{"formula": "O15 Rb2 Si6 Ti1", "sg": "No. 9", "case": "neutral O-site vacancy", "xc": "r²SCAN", "change of the net moment by a vacancy [μB]": 0.00}
{"formula": "Cu2 Hf1 Rh1", "sg": "No. 123", "case": "neutral Hf-site vacancy", "xc": "r²SCAN", "change of the net moment by a vacancy [μB]": 0.00}
{"formula": "C3 Ti2 V1", "sg": "No. 71", "case": "neutral C-site vacancy", "xc": "r²SCAN", "change of the net moment by a vacancy [μB]": 0.00}
{"formula": "Ba2 O5 Y2", "sg": "No. 12", "case": "neutral O-site vacancy", "xc": "r²SCAN", "change of the net moment by a vacancy [μB]": 0.00}
{"formula": "Ba2ZnN2", "sg": "I4/mmm", "case": "neutral N vacancy", "xc": "r²SCAN", "change of the net moment by a vacancy [μB]": 0.00}
{"formula": "KAuCd2", "sg": "R3m", "case": "neutral Cd vacancy", "xc": "r²SCAN", "change of the net moment by a vacancy [μB]": 0.00}
{"formula": "ordered Sr0.75Ca0.25Ag", "sg": "No. 6", "case": "neutral Sr-site vacancy", "xc": "r²SCAN", "change of the net moment by a vacancy [μB]": 0.00}
{"formula": "Bi1 S2 Sc1", "sg": "No. 15", "case": "neutral S-site vacancy", "xc": "r²SCAN+rVV10", "change of the net moment by a vacancy [μB]": 0.00}
{"formula": "Pd1 Rh3", "sg": "No. 123", "case": "neutral Pd-site vacancy", "xc": "r²SCAN", "change of the net moment by a vacancy [μB]": 0.00}
{"formula": "TaNb4C4", "sg": "Cm", "case": "neutral C vacancy", "xc": "r²SCAN", "change of the net moment by a vacancy [μB]": 0.00}
{"formula": "Au2 Bi1", "sg": "No. 227", "case": "neutral Bi-site vacancy", "xc": "r²SCAN+rVV10", "change of the net moment by a vacancy [μB]": 0.00}
{"formula": "Fe7 Mn1 O32 P8", "sg": "No. 6", "case": "neutral Fe-site vacancy", "xc": "r²SCAN+U", "change of the net moment by a vacancy [μB]": -4}